Calculated properties

Hg3Cd3STe5 in Pmmm was studied in MACE-MPA-0 (machine-learned potential), where its minimum optical phonon frequency ω_min at the Γ point (imaginary modes negative) equals -42.03 cm-1. Within PBE+D3(BJ), Sn3ZrSe8 in P-3m1 (remark: doubtful: the gap is so narrow that the bands may be inverted) is found to have a harmonic mean of the directional hole effective masses of 0.460 m₀. NbV3Ni2B in Fd-3m was studied in DFT (PBE), where its length of lattice vector a equals 11.28 Å. GeTiO3 in Pm-3m was studied in DFT (PBEsol) (remark: without LO-TO splitting), where its highest-frequency Γ mode without LO–TO splitting equals 584 cm-1. Within DFT (PBE), an isolated sheet of GeSnCl4 is found to have a mean NN distance of 2.739 Å, a thickness between the outermost atoms of 3.038 Å, a length of lattice vector a of 4.075 Å, a lattice constant b of 7.124 Å and a Ge-site bond length averaged over the 6 nearest neighbours of 2.720 Å. Within r2SCAN meta-GGA, Mg2Cd2ZnHgTe6 in C2 (biaxially strained by -1% in the (100) plane) is found to have a harmonic mean of the directional hole effective masses of 0.270 m₀, an elastic strain energy of 0.910 meV/atom and a mean in-plane normal stress in the tension-positive convention of -0.440 GPa. Within SevenNet-0 (machine-learned potential), In3Na5O4 in C2/m (remark: without LO-TO splitting) is found to have a highest-frequency Γ mode without LO–TO splitting of 440 cm-1. Al4P3As in R3m (sheared by +2.25% between the [1-100] and [0001] axes) was studied in DFT (PBE), where its mean NN distance equals 2.392 Å, its shortest Al nearest-neighbour distance equals 2.384 Å and its distance from Al to its farthest first-shell neighbor equals 2.475 Å. Au3CuSn4 in P-3m1 was studied in DFT (PBE), where its minimum optical phonon frequency ω_min at the Γ point (imaginary modes negative) equals 38.22 cm-1. Within HSE06@PBE, As2O2Te in R3m is found to have a calculated band gap of 0.66 eV. Within PET-MAD-S 1.6 (machine-learned potential), Zr10AlGaSn6 in P-31m is found to have a cell volume per atom of 21.5 A^3/atom. Nb2AlC MAX phase in P63/mmc was studied in DFT-LDA (remark: doubtful: it includes the strain energy of another functional's geometry), where its heat of formation equals -0.59 eV per atom. Within DFT (PBE), InCrO3 in R3c is found to have a cell volume per atom of 11.3 A^3/atom. Si2GeSn in Cm was studied in DFT (PBE), where its cell volume per atom equals 25.2 A^3/atom. Fe2Co2PtNi in P4mm (biaxially strained by +1.2% in the (001) plane) was studied in DFT (PBEsol), where its max. atomic spin moment ms equals 2.794 μ_B. TaMo3S6Se2 in Pm (+1% biaxial strain in the (001) plane) was studied in PBE+D3(BJ), where its elastic strain energy equals 2.876 meV/atom and its mean in-plane normal stress in the tension-positive convention equals 2.450 GPa. Within GFN1-xTB (tight binding), W3VS8 in Imm2 (+1% uniaxial strain along [100], other dimensions held) is found to have a N(E) within ~0.4 eV of EF of 0.393 states/eV per atom, an elastic strain energy of 0.986 meV/atom and a tension-positive uniaxial stress of 1.678 GPa. Within DFT-LDA, GePb9 in R3m is found to have a ρ_calc of 8.477 g/cc, a mean NN distance of 2.881 Å, a length of lattice vector a of 4.750 Å, a unit-cell edge length c of 58.26 Å and a Pb-site bond length averaged over the 4 nearest neighbours of 2.926 Å. An isolated sheet of MgBi2Se4 was studied in WC, where its ionization energy equals 5.15 eV. 1T-SnSe2 in P-3m1 (+2.4% biaxial strain in the (0001) plane) was studied in PBE+D3(BJ), where its strain perpendicular to the (0001) plane equals -3.063 %. InGa5N5Sb in P3m1 was studied in HSE06 hybrid DFT, where its calculated band gap equals 0.00 eV. Within HSE03, PbSn3O4 in Cm is found to have a calculated band gap of 1.89 eV. Within DFT (PBEsol), GdN in Fm-3m is found to have a heat of formation of -1.76 eV per atom. As measured, it has a formation enthalpy of -331 kJ/mol (rock salt). Within DFT (PBE), AuNi6Al in P4/mmm is found to have a N(E) within ~0.2 eV of EF of 1.130 states/eV per atom, a spin polarization near the Fermi level of -46.32 % and a max. atomic spin moment ms of 0.362 μ_B.